DFT results

According to r2SCAN linear response, tetragonal MgOs2O6 in No. 136 (transition: Néel) has a molecular-field Néel point from a linear-response calculation of 1104 K, a θCW (linear response) of -1153 K, a magnon band width W_mag (linear-response method) of 304 meV and a spin-wave velocity vsw from linear-response theory of 109.8 km s⁻¹. At the r2SCAN+rVV10 level, monoclinic SbSiTe4 in No. 12 shows a net magnetization of 0.00 Bohr magnetons per atom. According to r2SCAN+rVV10, monoclinic Sr2YBiSe5 in No. 12 has a formation energy of -1.78 eV per atom. According to r2SCAN+U, Al4Mo6O15 in P1 has a shear modulus G of 66 GPa and an E-modulus of 176 GPa. At the r2SCAN+rVV10 level, monoclinic Cu2Se3 in No. 11 shows a theoretical density of 5.54 g/cc, a signed distance to the hull of all other phases (positive above) of 65 meV atom⁻¹, a cohesive energy of 3.37 eV per atom and an electronic density of states at the Fermi level N(EF) of 0.21 per eV per atom. According to r2SCAN, tetragonal SrRhN2 in No. 123 has a net magnetization of 0.00 Bohr magnetons per atom. According to HSE06, tetragonal NaRuO2F2 in No. 114 has a calculated Eg^dir of 1.54 eV. At the r2SCAN+U level, orthorhombic WMoO4 in No. 26 shows a largest site-resolved magnetic moment of 1.73 μB, a magnetization of 0.60 T and a min(E_non-FM) − EFM of 7 meV per magnetic atom. At the r2SCAN level, tetragonal Mn3Fe in No. 123 shows a theoretical density of 7.00 g/cc, a signed distance to the hull of all other phases (positive above) of 49 meV atom⁻¹, a cohesive energy of 3.54 eV per atom and an electronic density of states at the Fermi level N(EF) of 0.44 per eV per atom. At the the learned potential PET-MAD, at its own relaxed structure and not DFT's level, cubic Mg9N2Te6 in No. 217 shows a MLIP-relaxed volume of 25.10 Å³/atom, an E_f (MLIP energies, MLIP-relaxed geometries) of -0.788 eV per atom and a formation energy with respect to competing phases, with relaxations and energies from the same ML interatomic potential of 248 meV atom⁻¹. At the r2SCAN level, the (11-21) face of hexagonal HfNbMn3Al in No. 186 shows a surface formation energy of 2.27 J/m^2. According to r2SCAN, orthorhombic MgCrC in No. 57 has a shear modulus G of 77 GPa and an E-modulus of 193 GPa. At the r2SCAN+U level, FeMo3O6 in Pc shows a formation energy of -1.86 eV per atom. According to r2SCAN, Ba2O(O2) in C2/m has a formation energy of -2.35 eV per atom. At the r2SCAN+rVV10 level, the (116) face of tetragonal MoCr2Mn2 in No. 139 shows a work function Φ of 3.86 eV. According to r2SCAN, hexagonal MnSc2AlO6 in No. 187 has a formation energy of -3.25 eV per atom.